TaTiCo6 (P4/nmm), 2 + 2 superlattice
functional: r²SCAN
remark: doubtful: it includes the strain energy of another functional's geometry
formation enthalpy: -0.1 eV per atom

Ba2Mg2BiSbH2 (P4mm), (1,1) superlattice
functional: SOGGA
formation enthalpy: -0.7 eV per atom

NiSiGe (P4/mmm), (2,2) superlattice
functional: LDA
formation enthalpy: -0.4 eV per atom

Rb2Pt3Se2S2 (Cmmm), (2,2) superlattice
functional: optB88-vdW
formation enthalpy: -0.8 eV per atom

AcHClI (R3m)
functional: rVV10
formation enthalpy: -1.8 eV per atom

strontium copper silicide SrCu3Si (P4/nmm)
functional: HSE06
formation enthalpy: -0.2 eV per atom

Pd4AgAuSn2 intermetallic (P4/nmm), (2,2) superlattice
functional: LDA
remark: doubtful: it includes the strain energy of another functional's geometry
formation enthalpy: -0.4 eV per atom

Cu3Ag3Al2 (P21/m), 2 + 2 superlattice
functional: PBEsol
formation enthalpy: -0.1 eV per atom

ruthenium diboride (Pmmn)
functional: revTPSS
remark: doubtful: it includes the strain energy of another functional's geometry
formation enthalpy: -0.3 eV per atom

LiAu2 intermetallic (Fd-3m)
functional: MS0
formation enthalpy: -0.4 eV per atom

Ca2Ir2In (Immm)
functional: SOGGA11
remark: doubtful: it includes the strain energy of another functional's geometry
formation enthalpy: -0.4 eV per atom

magnesium zinc carbide MgZnC3 (P2/c), (2,2) superlattice
functional: revTPSS
remark: doubtful: it includes the strain energy of another functional's geometry
formation enthalpy: 0.3 eV per atom